3C-SiC (F-43m), Sn migration by the interstitial mechanism, path: the lowest for long-range travel, charge +4 | DFT-PBEsol (remark: not checked against measurements) | migration barrier 4.44 eV
Al2O3 (amorphous, 7.2 surface OH per nm²), C atom (in a molecule with no bond to the surface; bonded to 3 F and C) of intact adsorbed CF3COOH, adsorbed at an areal density of 0.90/nm² | PBEsol ΔSCF on r2SCAN+rVV10 geometries (remark: its lab check passed, but had no case like this; one small patch, and a learned potential made the glass; the surface is metastable, as it has a lower form; at best metastable, as a reacted form is lower) | core-level C 1s binding energy (from the vacuum level of the adsorbate-free surface, calibrated to one measured line) 297.70 eV
gaseous Cu(nacnac)(NH3), name: ammine(N,N'-dimethyl-2,4-pentanediiminato)copper | binary-encounter-Bethe (BEB) theory on Hartree-Fock orbitals with an ωB97M-V threshold (remark: not checked against measurements; Hartree-Fock's electronic state may differ from DFT's) | total electron-impact ionization cross section at 50 eV 25.3 Å² | total electron-impact ionization cross section at 70 eV 27.4 Å² | total electron-impact ionization cross section at 100 eV 27.3 Å² | total electron-impact ionization cross section at 200 eV 22.9 Å² | total electron-impact ionization cross section at 500 eV 14.2 Å² | total electron-impact ionization cross section at 1000 eV 8.86 Å²
surface reaction PH(ads) → H(ads) + P(ads) on Al/Co-terminated CoAl(110) | rev-vdW-DF2 (remark: this method missed its lab check; the saddle is mainly another motion than the bond's breaking) | activation barrier from the adsorbed reactant 0.42 eV
bare Mo(110), H2 adsorbed on a full inhibitor layer of chlorotrimethylsilane (bound by SiMe3Cl → SiC3H9* + Cl*; 2.0 per nm²), 1.54 nm² cell | transition-state theory on optB88-vdW//r2SCAN+rVV10 (remark: r2SCAN+rVV10 missed its lab check on layers' densities and losses) | log10 of the rate constant of molecular desorption in s⁻¹ (350 °C) 13.1 | log10 of the rate constant of molecular desorption in s⁻¹ (450 °C) 13.1
N on O's site in amorphous In-Ga oxide (In:Ga = 1:1), at an O site originally bonded to Ga at 1.98 Å, Ga at 2.04 Å, In at 2.16 Å, In at 2.54 Å | hybrid DFT (HSE06) (remark: a learned potential made the glass; not checked against measurements, and a related check on crystals missed; a single hole may be bound too weakly; one site in one model) | effective correlation energy U -0.70 eV
bare amorphous InGaZnO4, surface Ga atom (bonded to 4 O, and to C of the adsorbate; 0.9 Å below the adsorbate-free surface's top heavy atom) beside intact adsorbed MgCp2, coverage 0.86 per nm² | r2SCAN on r2SCAN+rVV10 geometries (remark: one small patch, and a learned potential made the glass; partly dissociated, with a bond stretched by over 18%; at best metastable, as a reacted form is lower) | Bader charge of Ga (ground state) 1.81 e | Bader charge of Ga (with the core hole, counting its charge) 2.09 e
bare (0001) face of ruthenium, reaction HfCp(OMe)3 → Hf(C5H5)(OMe)2* + OMe* (HfCp(OMe)3 = (cyclopentadienyl)trimethoxohafnium) at a full inhibitor layer of (dimethylamino)trimethylsilane (bound by SiMe3(NMe2) → SiC5H14N* + ½ H2; 1.9 per nm²), 1.57 nm² supercell | r2SCAN+rVV10 (remark: not checked against measurements; from a constrained structure, not a true saddle; the inhibitors move aside, over an unknown barrier) | transition-state energy (relative to the separated reactants) -0.52 eV | shift of the transition-state energy by the inhibitor (inhibited less uninhibited surface, each at its best site) 1.92 eV
Si(100)-(2×1), with one H on each dimer atom, band of the antisymmetric deformation of CH3 bonded to C (2 modes per cell) at the reacting site after the step Si-H* + Hf(NEtMe)4 → Si-NEtMe* + HfH(NEtMe)3, 1.2 nm² cell | r2SCAN+rVV10 (remark: the product may have lower forms) | harmonic wavenumber (intensity-weighted mean) 1481 cm-1 | harmonic wavenumber with D in place of H 1068 cm-1
tetragonal ordered Ge0.25Si0.75 (P-4m2), barium at the germanium position, chemically ordered alloy | DD-RSH-CAM (remark: this method missed its lab check on levels) | zero phonon line (hole capture at charge -1) 0.53 eV | relaxation energy (hole capture at charge -1) 0.08 eV | mean phonon energy (hole capture at charge -1) 29 meV | lower bound on the Huang Rhys factor (hole capture at charge -1) 2.8 | classical barrier to nonradiative capture (hole capture at charge -1) 0.62 eV | emission peak if radiative (hole capture at charge -1) 0.45 eV
a-SiO2 with an OH site density of 4.1 sites/nm², bis(cyclopentadienyl)dimethylhafnium adsorbed on a full inhibitor layer of acetic acid (bound by AcOH + OH* → C2H3O2* + H2O; 3.4 per nm²), 1.45 nm² supercell | rev-vdW-DF2//r2SCAN+rVV10 (remark: not checked against measurements; one patch of a glass that a learned potential made; the slab has a lower form) | molecular adsorption energy (negative if bound) -0.69 eV
gaseous 1,2,4-triazole, N atom (bonded to H, C and N), free molecule | r2SCAN+rVV10 | bond length N-H 1.01 Å | bond length N-C 1.34 Å | bond length N-N 1.35 Å